Simulation summary

Y5Sb3 [P63/mcm], +2% uniaxial strain along [1-100], other dimensions held
functional: PET-MAD-S 1.6 (machine-learned potential)
energy relative to the unstrained cell: 4.202 meV/atom
uniaxial stress, positive in tension: 2.404 GPa

Co2 Pb1 V1 [Fm-3m, #225]
functional: PET-OMat-S (machine-learned potential)
shear modulus (Hill average): 33.80 GPa
Young's modulus (Hill average): 94.01 GPa
elastic constant C11: 163.3 GPa
elastic constant C12: 133.3 GPa
elastic constant C44: 57.70 GPa
Poisson's ratio (Hill average): 0.391

C3 Mo1 Si2 [P3m1, #156], biaxial ε∥ = +1.5%, (0001) plane
functional: r²SCAN
density of states within about 0.4 eV of the Fermi level: 0.323 states/eV per atom

ordered CdS0.75Se0.25 [P3m1, #156]
functional: SevenNet-l3i5 (machine-learned potential)
elastic constant C44: 13.24 GPa
Poisson's ratio (Hill average): 0.365
longitudinal speed of sound in a polycrystal: 3.869 km/s
transverse speed of sound in a polycrystal: 1.781 km/s
elastic Debye temperature: 198.8 K

W2Re [Fmmm], +1% biaxial strain in the (001) plane
functional: GGA-PBEsol
lattice constant a: 3.158 Å
lattice constant b: 4.483 Å
lattice constant c: 13.16 Å
density: 19.75 g/cm³
mean distance to the nearest neighbour: 2.692 Å
shortest distance from Re to its first shell of neighbours: 2.692 Å

SrZnSbF [P4/nmm]
functional: GGA-PBEsol
calculated band gap: 0.00 eV

rock-salt SnSe [Fm-3m], +0.75% biaxial strain in the (001) plane
functional: LDA
energy relative to the unstrained cell: 0.868 meV/atom
mean in-plane stress, positive in tension: 1.172 GPa

ordered Sn0.75Si0.25O2 [R-3, #148]
functional: MACE-MPA-0 (machine-learned potential)
remark: without LO-TO splitting
highest zone-center phonon frequency: 708 cm-1

Cu1 Te2 Y1 [P3m1, #156], biaxial ε∥ = -1.2%, (10-10) plane
functional: GGA-PBEsol
energy relative to the unstrained cell: 2.514 meV/atom
mean in-plane stress, positive in tension: -1.211 GPa

Br1 Cl1 N2 Ti2, 2D sheet
functional: GGA-PBE
mean in-plane Young's modulus of the sheet: 116.5 N/m

zinc-blende aluminum monophosphide
functional: PBE+D3
remark: without LO-TO splitting
highest zone-center phonon frequency: 436 cm-1
experiment: zone-centre TO phonon = 54.5 meV (zincblende)

Mg3As2 (trimagnesium diarsenide) [Pn-3m, #224], biaxial ε∥ = +0.8%, (001) plane
functional: PBE0
calculated smallest direct gap: 2.178 eV
experiment: unstrained Mg3As2 (cubic, Ia-3): band gap = 2.6 eV

PbSnO2, sheet
functional: LDA
hole mass (harmonic mean over directions): 4.299 m_e

Fe4 Sb2 Zr3 [P-62m, #189]
functional: GGA-PBEsol
volume: 16.3 Å³/atom

Al1 B1 In1 N3 [P3m1, #156]
functional: GGA-PBEsol
calculated smallest direct gap: 0.320 eV

Al1 Ta1 [P4/mmm, #123]
functional: revPBE
remark: doubtful
density of states within about 0.2 eV of the Fermi level: 0.389 states/eV per atom